1. α-cristobalite SiO<sub>2</sub>(101) slab terminated by 4.9 single Si–OH groups per nm² of surface, etch step (*O)SiF3 + HBr(g) → *OH + SiBrF3(g) (HBr breaking the last Si-O back bond; once the site has reacted with 2 HF), 1.63 nm² slab model: transition-state theory on r2SCAN+rVV10 (remark: this method missed its lab check on barriers; a higher saddle may lie on the way; the saddle covers only a later part of the step) log₁₀ of the surface reaction rate constant k (s⁻¹) from the adsorbed state at 25 °C -10.1, log₁₀ of the surface reaction rate constant k (s⁻¹) from the adsorbed state at 250 °C -0.2, log₁₀ of the surface reaction rate constant k (s⁻¹) from the adsorbed state at 600 °C 5.2
2. β-Si<sub>3</sub>N<sub>4</sub>(0001) (OH: 6.0 nm⁻², NH: 6.0 nm⁻²), etch step (*N)Si(OH)3 + H2O(g) + H2O(g) → *NH + H2O(g) + Si(OH)4(g) (H2O breaking the last Si-N back bond, with a second H2O as the proton's relay; once the site has reacted with 2 H2O), 1.50 nm² slab model: transition-state theory on rev-vdW-DF2//r2SCAN+rVV10 (remark: r2SCAN+rVV10 missed its lab check on barriers; a higher saddle may lie on the way; the reference surface relaxed to a lower form; the surface is metastable, as it has a lower form) log₁₀ of the surface reaction rate constant k (s⁻¹) from the adsorbed state at 25 °C -17.8, log₁₀ of the surface reaction rate constant k (s⁻¹) from the adsorbed state at 250 °C -5.8, log₁₀ of the surface reaction rate constant k (s⁻¹) from the adsorbed state at 600 °C 0.5
3. hydrogen-passivated germanium (110) surface outside the reaction site, reaction CH3* + H* → CH4(g) (recombinative desorption) at two top atoms that face each other across a trough (Ge-CH3 and Ge-H), lateral cell area of 1.36 nm²: transition-state theory on HSE06-D3(BJ)//r2SCAN+rVV10 (remark: r2SCAN+rVV10 missed its lab check on barriers; a state with two lone dangling bonds may have a lower, spin-polarized form) base-10 logarithm of the rate constant (s⁻¹) at 300 °C, with the start of the path as the reference state -6.6, base-10 logarithm of the rate constant (s⁻¹) at 400 °C, with the start of the path as the reference state -3.6, base-10 logarithm of the rate constant (s⁻¹) at 500 °C, with the start of the path as the reference state -1.4
4. otherwise uncovered silicon (001) surface with 2×1 periodicity, reaction Al(CH3)2* → AlCH3* + CH3* (decomposition of an adsorbed fragment; the group's CH3 moves to a surface Si atom that is three or more bonds from its site, and its Al atom bonds to a surface Si atom that is two bonds from its site) at the two atoms of one dimer (Si-Al(CH3)2 and Si-CH3), lateral cell area of 2.36 nm²: transition-state theory on rev-vdW-DF2//r2SCAN+rVV10 (remark: r2SCAN+rVV10 missed its lab check on barriers; a state with two lone dangling bonds may have a lower, spin-polarized form; the reference surface relaxed to a lower form) log10 of the rate constant in s⁻¹ at 400 °C 10.3, log10 of the rate constant in s⁻¹ at 600 °C 10.7, log10 of the rate constant in s⁻¹ at 800 °C 11.0, log10 of the rate constant in s⁻¹ at 1000 °C 11.1